Computed values

With RPBE, we obtain for Al2O2Se (space group I4/mmm, no. 139) an electronic density of states near the Fermi level (within about 0.2 eV) of 0.146 states/eV per atom. With DFT-PBEsol, we obtain for AlBNAs (space group Pmm2, no. 25) an electronic density of states near the Fermi level (within about 0.2 eV) of 0.204 states/eV per atom and an average Fermi velocity of 8.211 10⁵ m/s. With DFT-PBE, we obtain for ordered CdMnSe0.5Te1.5 (space group P3m1, no. 156) (+1.5% strain along [1-100], no Poisson relaxation) an electronic density of states near the Fermi level (within about 0.2 eV) of 0.283 states/eV per atom, a spin polarization around the Fermi energy of 2.06 %, a largest local spin magnetic moment μ_spin of 4.262 Bohr magnetons, an E(ε) − E(0) of 1.042 meV per atom and a uniaxial stress (tension positive) of 0.912 GPa. With DFT-PBEsol, we obtain for Sn2Cu3Ni3 (space group R-3m, no. 166) an electronic density of states near the Fermi level (within about 0.2 eV) of 0.459 states/eV per atom. With DFT-PBE, we obtain for TiNbO4 (space group P-4m2) an electronic density of states near the Fermi level (within about 0.2 eV) of 0.654 states/eV per atom, a spin polarization around the Fermi energy of 89.38 % and a largest local spin magnetic moment μ_spin of 0.482 Bohr magnetons. With revTPSS, we obtain for ordered Hf0.4Zr0.2Ti0.4N (space group Imm2, no. 44) an electronic density of states near the Fermi level (within about 0.2 eV) of 0.342 states/eV per atom. Calculations on BiSb (space group P63/mmc) with TPSS (remark: doubtful) yield an electronic density of states near the Fermi level (within about 0.2 eV) of 0.450 states/eV per atom. Calculations on GeSi3C3Sn (space group R3m) (-0.5% uniaxial strain along [1-100]) with optB88-vdW yield an electronic density of states near the Fermi level (within about 0.2 eV) of 0.131 states/eV per atom. With DFT-PBEsol, we obtain for HfN (space group P63/mmc, no. 194) (ε_biax = -1% in the (0001) plane) an electronic density of states near the Fermi level (within about 0.2 eV) of 0.269 states/eV per atom. Calculations on SnNi2Ru (space group Fm-3m, no. 225) with DFT-PBE yield an electronic density of states near the Fermi level (within about 0.2 eV) of 1.306 states/eV per atom and an average Fermi velocity of 1.539 10⁵ m/s. Calculations on Pd2BaP2 (space group P4/mmm, no. 123) with WC (remark: doubtful) yield an electronic density of states near the Fermi level (within about 0.2 eV) of 0.367 states/eV per atom. Calculations on Ba2PSbTe6 (space group Fm-3m, no. 225) with rSCAN yield an electronic density of states near the Fermi level (within about 0.2 eV) of 0.685 states/eV per atom. Calculations on Mg2GeZnS4 (space group P4mm, no. 99) ([100], [001] shear strain component = +3%) with DFT-PBEsol yield an electronic density of states near the Fermi level (within about 0.2 eV) of 0.051 states/eV per atom, an E(ε) − E(0) of 2.107 meV per atom and a shear stress component of 1.291 GPa. With DFT (r2SCAN), we obtain for TaOS (space group Pmn21, no. 31) an electronic density of states near the Fermi level (within about 0.2 eV) of 0.477 states/eV per atom. With PBE+D3(BJ), we obtain for ZrBaTe6 (space group Amm2, no. 38) (remark: doubtful) an electronic density of states near the Fermi level (within about 0.2 eV) of 0.360 states/eV per atom. With PW91, we obtain for CuCd2O3 (space group Immm, no. 71) an electronic density of states near the Fermi level (within about 0.2 eV) of 0.140 states/eV per atom. Calculations on Mo4TaTi (space group Amm2, no. 38) (uniaxial [001] strain of +1.6%) with AM05 yield an electronic density of states near the Fermi level (within about 0.2 eV) of 0.655 states/eV per atom. Calculations on RuBiO3 (space group P4mm, no. 99) with DFT-PBEsol yield an electronic density of states near the Fermi level (within about 0.2 eV) of 0.494 states/eV per atom. Calculations on ZrTe (space group Fm-3m, no. 225) with DFT-PBEsol yield an electronic density of states near the Fermi level (within about 0.2 eV) of 0.976 states/eV per atom and a relative energy vs. the Pnma polymorph of 394.0 meV per atom. Calculations on Heusler Co2MnSi (space group Fm-3m, no. 225) with DFT (r2SCAN) yield an electronic density of states near the Fermi level (within about 0.2 eV) of 0.274 states/eV per atom, an average Fermi velocity of 5.844 10⁵ m/s, a spin polarization around the Fermi energy of 98.87 % and a largest local spin magnetic moment μ_spin of 3.171 Bohr magnetons. In the lab, it shows an ordered moment of 3.6 μB (L21, for Mn). Calculations on AgIn (space group P3m1) with DFT-PBEsol (remark: doubtful: the k-mesh, or the interpolation on it, may be too coarse) yield an electronic density of states near the Fermi level (within about 0.2 eV) of 0.331 states/eV per atom. With DFT-PBEsol, we obtain for PbC3 (space group P-4m2, no. 115) an electronic density of states near the Fermi level (within about 0.2 eV) of 0.367 states/eV per atom and an average Fermi velocity of 6.651 10⁵ m/s. With PBE+SOC, we obtain for NaCl-type InTe (P = 1 GPa) an electronic density of states near the Fermi level (within about 0.2 eV) of 0.498 states/eV per atom. Calculations on TiN (ε_biax = +3% in the (001) plane) with DFT (LDA) yield an electronic density of states near the Fermi level (within about 0.2 eV) of 0.416 states/eV per atom, an average Fermi velocity of 7.111 10⁵ m/s, an E(ε) − E(0) of 35.96 meV per atom and a half-trace of the in-plane stress tensor (compression negative) of 19.20 GPa.